{"formula": "Fe_1 on clean MgO(100)", "case": "no reaction with the surface", "xc": "HSE06+D3(BJ)//r2SCAN+rVV10", "remark": "the same calculation in r2SCAN+rVV10 missed its lab check", "binding energy against the free atom (positive if bound) [eV]": 1.44}
{"formula": "water-only wet etch step on an oxidized Ge nitride surface (cluster GeF3-NH2, Ge-N bond hydrolyzed)", "case": "associative pathway in pure water, 3 extra explicit H2O", "xc": "DLPNO-CCSD(T)/CBS//B3LYP-D4 plus ωB97M-V/SMD solvation", "remark": "this method missed its lab check", "Gibbs energy barrier at 25 °C (largest rise from the reactants or any minimum reached first) [kJ/mol]": 79.2, "log10 of the Eyring rate per bond in s⁻¹ (25 °C, in pure water)": -1.1}
{"formula": "reaction Al(N(CH3)2)(dmap)* → Al(dmap)* + N(CH3)2* on Al/Cu-terminated η2-CuAl(001) (axes b < c < a)", "case": "dmap: 1-dimethylamino-2-propoxide", "xc": "RPBE//rev-vdW-DF2", "remark": "this method puts whole depositions too far uphill", "reaction energy (each species adsorbed separately) [eV]": 0.12}
{"formula": "Ru(0001), with a quarter layer of O in hcp hollows (2×2)", "case": "C atom (bonded to 3 H and N; C-N 1.46 Å) of intact adsorbed Hf(NEtMe)4, coverage 0.57 per nm²", "xc": "r2SCAN ΔSCF on r2SCAN+rVV10 geometries", "remark": "its lab check passed, but had no case like this; the hole is probably overscreened in this small cell; a charge-transfer final state, so the main line may lie higher", "core-level C 1s binding energy (from the Fermi level, calibrated to one measured line) [eV]": 286.31}